bare (0001) face of ruthenium, reaction [C4H9S]* + HfI4 → I* + [C4H9S]HfI3 at a full inhibitor layer of butanethiol (bound by BuSH → C4H9S* + ½ H2; 5.7 per nm²), less one molecule per cell,, slab cell with a surface area of 1.57 nm²
functional: r²SCAN+rVV10
remark: not checked against measurements; a lower path may exist; from a constrained structure, not a true saddle; the top may be a constrained point on the way into the layer
TS energy relative to separated reactants: 0.89 eV

hydroxylated monoclinic ZrO2(-111), with 4.5 bridging OH per nm², reaction Ru(tmm)(CO)3 → Ru(tmm)(CO)2* + CO (Ru(tmm)(CO)3 = tricarbonyl(trimethylenemethane)ruthenium) at a full inhibitor layer of aniline (bound by aniline + OH* → C6H6N* + H2O; 2.3 per nm²), 1.33 nm² cell
functional: r²SCAN+rVV10
remark: not checked against measurements
TS energy relative to separated reactants: 1.29 eV
activation barrier from the adsorbed state: 2.16 eV
shift of the transition-state energy by the inhibitor, inhibited less uninhibited surface, each at its best site: 0.59 eV
ΔE, separated reactants → adsorbed products: 0.87 eV

amorphous SiO2 with 4.1 OH/nm², reaction [C2H3O2]* + Ru(dmbd)(CO)3 → [C2H3O2]Ru(dmbd)(CO)2* + CO (Ru(dmbd)(CO)3 = tricarbonyl(2,3-dimethylbutadiene)ruthenium) at a full inhibitor layer of acetic acid (bound by AcOH + OH* → C2H3O2* + H2O; 3.4 per nm²), less one molecule per cell,, slab cell with a surface area of 1.45 nm²
functional: rev-vdW-DF2//r²SCAN+rVV10
remark: not checked against measurements; an unconfirmed saddle; one patch of a glass that a learned potential made; the slab has a lower form
TS energy relative to separated reactants: 1.08 eV
activation barrier from the adsorbed state: 1.73 eV

bare Cu(111), reaction MoO2Cl2 → MoO2Cl* + Cl* at a full inhibitor layer of acetic acid (bound by AcOH → C2H3O2* + ½ H2; 6.7 per nm²), less one molecule per cell,, 1.48 nm² cell
functional: optB88-vdW//r²SCAN+rVV10
remark: not checked against measurements; from a constrained structure, not a true saddle; the inhibitors move aside, over an unknown barrier; the top may be a constrained point on the way into the layer
TS energy relative to separated reactants: -0.27 eV
shift of the transition-state energy by the inhibitor, inhibited less uninhibited surface, each at its best site: 0.53 eV

bare TiN(100), reaction [C5HF6O2]* + Ru(tmm)(CO)3 → [C5HF6O2]Ru(tmm)(CO)2* + CO (Ru(tmm)(CO)3 = tricarbonyl(trimethylenemethane)ruthenium) at a full inhibitor layer of hexafluoroacetylacetone (enol) (bound by Hhfac → C5HO2F6* + ½ H2; 2.8 per nm²), 1.78 nm² cell
functional: rev-vdW-DF2//r²SCAN+rVV10
remark: not checked against measurements; from a constrained structure, not a true saddle
TS energy relative to separated reactants: 5.80 eV

Si2N2O with an amorphous structure, reaction Si-N + NH3 → Si-NH2 + H-N of one molecule with one Si-N bond, at a typical 1.75 Å bond making Si–N–Si angles of 90° and 151°, target Si bonded to 4 N, leaving N to 3 Si
functional: r²SCAN on r²SCAN+rVV10 geometries
remark: barely checked against measurements; a learned potential made the glass; other bonds change too; probably about 0.2 eV too low, to judge by coupled cluster on molecules; the highest of 2 saddles; leaves out any barrier to the bond's final parting
TS energy (relative to the isolated molecule and bare glass): 3.32 eV

bare (110) face of tungsten, reaction Ru(EtCp)2 → C14H17Ru* + H* (by C-H scission; Ru(EtCp)2 = bis(ethylcyclopentadienyl)ruthenium) at a full inhibitor layer of aniline (bound by aniline → C6H6N* + ½ H2; 2.0 per nm²), slab cell with a surface area of 1.48 nm²
functional: optB88-vdW//r²SCAN+rVV10
remark: not checked against measurements
TS energy relative to separated reactants: -0.38 eV
activation barrier from the adsorbed state: 0.83 eV
shift of the transition-state energy by the inhibitor, inhibited less uninhibited surface, each at its best site: 2.74 eV
ΔE, separated reactants → adsorbed products: -1.29 eV

amorphous TiO2 with 4.1 OH per nm², reaction O-H* + MoO2(acac)2 → O-MoO(OH)(acac)2* (MoO2(acac)2 = bis(acetylacetonato)dioxomolybdenum), 1.46 nm² cell
functional: r²SCAN+rVV10
remark: this method missed its lab check on barriers; a higher saddle may lie on the way; a lower path may exist; one patch of a glass that a learned potential made
TS energy relative to separated reactants: -0.59 eV